Sn5SSe4(100) slab (C2/m, monoclinic), 12.1 Å thick film
functional: HSE06
remark: doubtful: the cells may differ in a second way, such as a distortion that only some of them made, so their differences needn't come from the stated change
theoretical band gap: 1.2 eV

YWN3(010) slab (Pmc21, orthorhombic), 5.9 Å thick film
functional: HSE06
theoretical band gap: 2.4 eV

IrNi5(10-10) slab (P-62m, hexagonal), 3.8 Å thick film
functional: PBEsol+DMFT
theoretical band gap: 0.0 eV

MgLaCu2(10-10) slab (P63/mmc, hexagonal), 7.9 Å thick film
functional: r2SCAN
theoretical band gap: 0.0 eV

SrMgAu5(100) slab (I-4m2, tetragonal), 14.3 Å thick film
functional: HSE06
theoretical band gap: 0.0 eV

Hf4C2AsS(11-20) slab (P-6m2, hexagonal), 5.0 Å thick film
functional: optB88-vdW
theoretical band gap: 0.0 eV

Zr4PdAu(110) slab (P4/mmm, tetragonal), 4.7 Å thick film
functional: r2SCAN
theoretical band gap: 0.0 eV

Sr8SnPbO12 (R-3, rhombohedral)
functional: MS2
theoretical band gap: 2.6 eV

Ta5Fe(101) slab (P4/mmm, tetragonal), 12.1 Å thick film
functional: r2SCAN+rVV10
theoretical band gap: 0.0 eV

CoSn2 (cobalt distannide), (100) film, thickness ~13 Å, Ge replacing the outermost Sn atoms
functional: HSE06
theoretical band gap: 0.0 eV

CaAs (P-62m), (10-10) surface, 4.5 Å film
functional: HSE06
theoretical band gap: 0.6 eV

EuFe2Si2 (I4/mmm, tetragonal)
functional: HSE06
theoretical band gap: 0.0 eV

RuPd7Pt (Imm2, orthorhombic)
functional: PBEsol
theoretical band gap: 0.0 eV

Be8Se7O (P3m1, trigonal)
functional: HSE06
theoretical band gap: 3.0 eV

Mn2Ga2Si(0001) slab (P-3m1, trigonal), 14.9 Å thick film
functional: HSE06
theoretical band gap: 0.0 eV

HfZr2Ag(110) slab (P4/mmm, tetragonal), 4.4 Å thick film
functional: HSE06
theoretical band gap: 0.0 eV